DFT results

crystal; space group; system; functional; remark; result
Rb2AgCl7; C2/m; (010) surface, 10.3 Å film; hybrid DFT (HSE06); -; electron affinity 6.0 eV
IrTaSi; Pnma, no. 62; Mn dopant on a Ta site, 1 in 8; DFT (LDA); doubtful: it includes the strain energy of another functional's geometry; substitution energy 1.9 eV
CuInGa4Se8; P-42m; neutral H interstitial, 28-atom cell, from the pure elements; r2SCAN+D4; -; formation energy 1.6 eV
Rh2B (0 0 1) surface; Pnnm, no. 58; 7.9 Å film; HISS+SOC; -; theoretical band gap 0.0 eV
CuMoNb2; P4/mmm, no. 123; neutral Mo antisite on the Nb site, 32-atom cell; DFT (r2SCAN); -; density of states within about 0.4 eV of the Fermi level 0.726 states/eV per atom
Sn3Pb5Te8; Cmmm, no. 65; neutral vacant Sn site (site 2 of 2), 32-atom cell, from the pure elements; DFT (r2SCAN); -; formation energy 1.3 eV
rutile MoO2 (1 0 1) surface; P4_2/mnm, no. 136; 7.8 Å film; vdW-DF2; doubtful: it includes the strain energy of another functional's geometry; surface energy 1.3 J/m2
Sc5AsSe5 (1 0 0) surface; C2/m, no. 12; 11.4 Å film; DFT (LDA); doubtful: it includes the strain energy of another functional's geometry; surface energy 1.5 J/m2
Mo2ReSe6; Cm; sheet, 2 layers; HSE06+D3(BJ); -; density of states within about 0.2 eV of the Fermi level 0.290 states/eV per atom
NbW2Mo2S10; Cm; sheet, 1 layer; r2SCAN+D3(BJ); -; density of states within about 0.2 eV of the Fermi level 0.245 states/eV per atom
PtZr2Ge2; P4/mbm, no. 127; neutral vacant Pt site, 30-atom cell, from the pure elements; optB88-vdW; doubtful: it includes the strain energy of another functional's geometry; formation energy 2.0 eV
RuLaSbO6 (11-20) surface; P312, no. 149; 5.3 Å film; MACE-MPA-0 (machine-learned potential); -; surface energy 0.8 J/m2